Calculated properties

We ran r2SCAN with spin–orbit coupling on HfVP (Pnma) (r2SCAN-relaxed structure, b < a < c) and found that its Sharvin conductance per unit area through the (001) plane is 0.325 ×10¹⁵ S/m², its Sharvin conductance per unit area through the (100) plane is 0.345 ×10¹⁵ S/m², its Sharvin conductance per unit area through the (010) plane is 0.280 ×10¹⁵ S/m², its Sharvin conductance per unit area through the (110) plane is 0.294 ×10¹⁵ S/m², its Sharvin conductance per unit area through the (101) plane is 0.337 ×10¹⁵ S/m² and its Sharvin conductance per unit area through the (011) plane is 0.288 ×10¹⁵ S/m².
When Zr2Ni2Sn (P4/mbm) is calculated with PBEsol (remark: not checked against measurements; the lattice has imaginary phonons at 295 K in one or more functionals), the Sharvin conductance per unit area through the (001) plane is 0.723 ×10¹⁵ S/m², the Sharvin conductance per unit area through the (100) plane is 0.331 ×10¹⁵ S/m², the Sharvin conductance per unit area through the (110) plane is 0.315 ×10¹⁵ S/m², the Sharvin conductance per unit area through the (101) plane is 0.663 ×10¹⁵ S/m², the Sharvin conductance per unit area through the (111) plane is 0.618 ×10¹⁵ S/m² and the ballistic conductance per area, mean over all planes is 0.475 ×10¹⁵ S/m².
We ran LAK on Ta2Se (P4/nmm) (r2SCAN structure) (remark: without dispersion, so weakly bound layers or chains may lie too far apart) and found that its Sharvin conductance per unit area through the (001) plane is 0.207 ×10¹⁵ S/m², its Sharvin conductance per unit area through the (100) plane is 0.400 ×10¹⁵ S/m², its Sharvin conductance per unit area through the (110) plane is 0.365 ×10¹⁵ S/m², its Sharvin conductance per unit area through the (101) plane is 0.388 ×10¹⁵ S/m² and its Sharvin conductance per unit area through the (111) plane is 0.363 ×10¹⁵ S/m².
We ran HSE06 on La3Cu4P4O2 (I4/mmm) (r²SCAN geometry) and found that its Sharvin conductance per unit area through the (001) plane is 0.0545 ×10¹⁵ S/m², its Sharvin conductance per unit area through the (100) plane is 0.268 ×10¹⁵ S/m², its Sharvin conductance per unit area through the (110) plane is 0.229 ×10¹⁵ S/m², its Sharvin conductance per unit area through the (101) plane is 0.266 ×10¹⁵ S/m² and its Sharvin conductance per unit area through the (111) plane is 0.229 ×10¹⁵ S/m².
When SrCd2 (Imma) (r2SCAN-relaxed structure, a < b < c) is calculated with r2SCAN, the Sharvin conductance per unit area through the (001) plane is 0.364 ×10¹⁵ S/m², the Sharvin conductance per unit area through the (100) plane is 0.377 ×10¹⁵ S/m², the Sharvin conductance per unit area through the (010) plane is 0.357 ×10¹⁵ S/m², the Sharvin conductance per unit area through the (110) plane is 0.372 ×10¹⁵ S/m², the Sharvin conductance per unit area through the (101) plane is 0.381 ×10¹⁵ S/m² and the Sharvin conductance per unit area through the (011) plane is 0.364 ×10¹⁵ S/m².
We ran r2SCAN on L12 lanthanum tristannide (r²SCAN geometry) and found that its Sharvin conductance per unit area through the (001) plane is 0.794 ×10¹⁵ S/m², its Sharvin conductance per unit area through the (110) plane is 0.775 ×10¹⁵ S/m² and its Sharvin conductance per unit area through the (111) plane is 0.771 ×10¹⁵ S/m².
We ran PBEsol on LaPt5 (P6/mmm) (r2SCAN structure) and found that its Sharvin conductance per unit area through the (0001) plane is 0.883 ×10¹⁵ S/m², its Sharvin conductance per unit area through the (10-10) plane is 0.565 ×10¹⁵ S/m², its Sharvin conductance per unit area through the (11-20) plane is 0.568 ×10¹⁵ S/m² and its Sharvin conductance per unit area through the (10-11) plane is 0.792 ×10¹⁵ S/m².
When YPdIn (P-62m) (r²SCAN geometry) is calculated with r2SCAN, the Sharvin conductance per unit area through the (0001) plane is 0.592 ×10¹⁵ S/m², the Sharvin conductance per unit area through the (10-10) plane is 0.341 ×10¹⁵ S/m², the Sharvin conductance per unit area through the (11-20) plane is 0.343 ×10¹⁵ S/m² and the Sharvin conductance per unit area through the (10-11) plane is 0.585 ×10¹⁵ S/m².